With GGA-PBEsol, we obtain for a 2D sheet of ordered Hf$_{0.5}$Zr$_{0.5}$PCl (remark: doubtful) a CBM effective mass of 1.86 m₀.
Calculations on spinel Rh$_2$MgO$_4$ (space group Fd-3m) (+2% biaxial strain parallel to (111), zero out-of-plane strain) with GGA-PBEsol yield a CBM effective mass of 0.82 m₀.
With GGA-PBEsol, we obtain for a 2D sheet of GaIn$_5$Se$_6$ (biaxial in-plane strain ε = -1.5%) a CBM effective mass of 0.18 m₀.
Calculations on tetragonal Ti$_2$ZrPb$_3$O$_9$ (space group P4mm) ((001)-plane biaxial strain: -1.5%) with GGA-PBEsol yield a CBM effective mass of 0.81 m₀.
With DFT-LDA, we obtain for CuAu-I Ga$_{0.5}$Al$_{0.5}$As ([100] axis strained uniaxially by -3%) a CBM effective mass of 0.14 m₀.
With GGA-PBE, we obtain for zincblende Si$_{0.5}$Sn$_{0.5}$ (remark: doubtful) a CBM effective mass of 0.02 m₀.
With r2SCAN meta-GGA, we obtain for monoclinic BiSeS (space group C2/m) a CBM effective mass of 0.26 m₀.
Calculations on orthorhombic ordered W$_{0.75}$Mo$_{0.25}$S$_2$ (space group Imm2) (+2% biaxial strain parallel to (010), zero out-of-plane strain) with PBE+D3(BJ) yield a CBM effective mass of 0.54 m₀.
Calculations on monoclinic Ta$_2$ScYO$_8$ (space group P2) (+1.6% biaxial strain parallel to (001), zero out-of-plane strain) with GLLB-SC (remark: doubtful) yield a CBM effective mass of 2.68 m₀.
Calculations on triclinic ordered Zr$_{0.25}$Hf$_{0.25}$Ti$_{0.5}$O$_2$ (space group P-1) ((001)-plane biaxial strain: +1%) with GGA-PBE yield a CBM effective mass of 1.08 m₀.
Calculations on monoclinic NbTaO$_5$ (space group Pm) ([001] axis strained uniaxially by +2%) with GGA-PBEsol yield a CBM effective mass of 0.65 m₀.
Calculations on orthorhombic NbLaSr$_2$O$_6$ (space group Pmm2) (+3% biaxial strain parallel to (001), zero out-of-plane strain) with GGA-PBEsol yield a CBM effective mass of 0.56 m₀.
Calculations on tetragonal ordered SrHf$_{0.5}$Ti$_{0.5}$O$_3$ (space group P4/mmm) ([100] axis strained uniaxially by -0.5%) with GLLB-SC yield a CBM effective mass of 0.90 m₀.
With GGA-PBE, we obtain for tetragonal ordered KTa$_{0.5}$Nb$_{0.5}$O$_3$ (space group P4mm) (remark: doubtful) a CBM effective mass of 0.43 m₀.
With PW91, we obtain for Y3Sc2GaN6 (space group P3m1) a CBM effective mass of 0.26 m₀.
With SCAN, we obtain for monoclinic BiS$_2$ (space group C2/m) ([100] axis strained uniaxially by -1.6%) a CBM effective mass of 0.36 m₀.